Within r2SCAN meta-GGA, Pd3Sn2Se2 (space group R-3m) is found to have a R(450 nm) of 48 %, a R(550 nm) of 51 %, a R(633 nm) of 55 % and a R(650 nm) of 54 %.
V₃W₃Mo₂ (space group #71) was studied in r2SCAN meta-GGA, where its R(450 nm) equals 57 %, its R(550 nm) equals 57 %, its R(633 nm) equals 60 % and its R(650 nm) equals 60 %.
Within r2SCAN meta-GGA, MgRhCu₂ (space group #119) is found to have a R(450 nm) of 55 %, a R(550 nm) of 53 %, a R(633 nm) of 57 % and a R(650 nm) of 58 %.
Within r2SCAN meta-GGA, LaRuSn₂ (space group #11) is found to have a R(450 nm) of 42 %, a R(550 nm) of 47 %, a R(633 nm) of 45 % and a R(650 nm) of 44 %.
Within r2SCAN meta-GGA, Rh₂Pt₂Cu (space group #12) is found to have a R(450 nm) of 73 %, a R(550 nm) of 77 %, a R(633 nm) of 78 % and a R(650 nm) of 79 %.
Within r2SCAN meta-GGA, LaAuGa₃ (space group #107) is found to have a R(450 nm) of 55 %, a R(550 nm) of 58 %, a R(633 nm) of 61 % and a R(650 nm) of 61 %.
Ca₄CuIn (space group #15) was studied in r2SCAN meta-GGA, where its R(450 nm) equals 58 %, its R(550 nm) equals 67 %, its R(633 nm) equals 68 % and its R(650 nm) equals 68 %.
LuNi₇O₁₂ (space group #204) was studied in r2SCAN+U, where its R(450 nm) equals 30 %, its R(550 nm) equals 27 %, its R(633 nm) equals 30 % and its R(650 nm) equals 31 %.
Sn₂TeSe₃ (space group #31) was studied in r2SCAN+rVV10, where its R(450 nm) equals 32 %, its R(550 nm) equals 37 %, its R(633 nm) equals 39 % and its R(650 nm) equals 39 %.
Within r2SCAN meta-GGA, Pt3In2Ga2 (space group C2/m) is found to have a R(450 nm) of 47 %, a R(550 nm) of 56 %, a R(633 nm) of 61 % and a R(650 nm) of 62 %.
Within r2SCAN meta-GGA, NbCrMn4 (space group F-43m) is found to have a R(450 nm) of 57 %, a R(550 nm) of 57 %, a R(633 nm) of 58 % and a R(650 nm) of 58 %.
Within r2SCAN meta-GGA, La2Ni5Zn5 (space group Pmmm) is found to have a R(450 nm) of 55 %, a R(550 nm) of 57 %, a R(633 nm) of 60 % and a R(650 nm) of 60 %.
Ru₂PdGa₃ (space group #123) was studied in r2SCAN meta-GGA, where its R(450 nm) equals 45 %, its R(550 nm) equals 43 %, its R(633 nm) equals 40 % and its R(650 nm) equals 39 %.
Within r2SCAN meta-GGA, La₂Pd₄Ge₃Si (space group #115) is found to have a R(450 nm) of 42 %, a R(550 nm) of 47 %, a R(633 nm) of 53 % and a R(650 nm) of 55 %.
Within r2SCAN+rVV10, RbLuCuSe₃ (space group #63) is found to have a R(450 nm) of 15 %, a R(550 nm) of 12 %, a R(633 nm) of 12 % and a R(650 nm) of 11 %.
Within r2SCAN meta-GGA, HfZr2Ir2In3 (space group Amm2) is found to have a R(450 nm) of 53 %, a R(550 nm) of 59 %, a R(633 nm) of 57 % and a R(650 nm) of 57 %.
CaZnAl₃ (space group #107) was studied in r2SCAN meta-GGA, where its R(450 nm) equals 61 %, its R(550 nm) equals 59 %, its R(633 nm) equals 57 % and its R(650 nm) equals 57 %.
IrZn (space group #187) was studied in r2SCAN meta-GGA, where its R(450 nm) equals 56 %, its R(550 nm) equals 60 %, its R(633 nm) equals 52 % and its R(650 nm) equals 50 %.
Within r2SCAN meta-GGA, Ta₄Nb₄Pd (space group #139) is found to have a R(450 nm) of 55 %, a R(550 nm) of 60 %, a R(633 nm) of 65 % and a R(650 nm) of 65 %.
Within r2SCAN meta-GGA, CaMg₂ (space group #194) is found to have a R(450 nm) of 68 %, a R(550 nm) of 73 %, a R(633 nm) of 85 % and a R(650 nm) of 85 %.
Within r2SCAN meta-GGA, Nb4Ni2In5 (space group P2/m) is found to have a R(450 nm) of 52 %, a R(550 nm) of 53 %, a R(633 nm) of 54 % and a R(650 nm) of 54 %.
TmPdZn (space group Pnma) was studied in r2SCAN meta-GGA, where its R(450 nm) equals 50 %, its R(550 nm) equals 57 %, its R(633 nm) equals 63 % and its R(650 nm) equals 64 %.
Sr₂Au₂Al (space group #12) was studied in r2SCAN meta-GGA, where its R(450 nm) equals 54 %, its R(550 nm) equals 56 %, its R(633 nm) equals 64 % and its R(650 nm) equals 64 %.
Na₂Au₃TlAs₂ (space group #166) was studied in r2SCAN meta-GGA, where its R(450 nm) equals 48 %, its R(550 nm) equals 43 %, its R(633 nm) equals 49 % and its R(650 nm) equals 50 %.
Within r2SCAN meta-GGA, PdCu₂Au₂ (space group #36) is found to have a R(450 nm) of 54 %, a R(550 nm) of 60 %, a R(633 nm) of 63 % and a R(650 nm) of 63 %.
Within r2SCAN meta-GGA, Sc₃Ni₂Si₃ (space group #63) is found to have a R(450 nm) of 42 %, a R(550 nm) of 47 %, a R(633 nm) of 48 % and a R(650 nm) of 48 %.
Mg₄Pd₂In (space group #194) was studied in r2SCAN meta-GGA, where its R(450 nm) equals 70 %, its R(550 nm) equals 76 %, its R(633 nm) equals 76 % and its R(650 nm) equals 77 %.
Within r2SCAN meta-GGA, Mg₁₄NiSn (space group #38) is found to have a R(450 nm) of 85 %, a R(550 nm) of 84 %, a R(633 nm) of 83 % and a R(650 nm) of 83 %.
Within r2SCAN meta-GGA, MgSn5 (space group C2/m) is found to have a R(450 nm) of 86 %, a R(550 nm) of 86 %, a R(633 nm) of 86 % and a R(650 nm) of 86 %.
LaYIrGa (space group #38) was studied in r2SCAN meta-GGA, where its R(450 nm) equals 52 %, its R(550 nm) equals 50 %, its R(633 nm) equals 55 % and its R(650 nm) equals 56 %.
Within r2SCAN meta-GGA, Y₂WMoC₃ (space group #8) is found to have a R(450 nm) of 40 %, a R(550 nm) of 40 %, a R(633 nm) of 45 % and a R(650 nm) of 45 %.
Rh₂AuZn₃ (space group #123) was studied in r2SCAN meta-GGA, where its R(450 nm) equals 53 %, its R(550 nm) equals 58 %, its R(633 nm) equals 61 % and its R(650 nm) equals 61 %.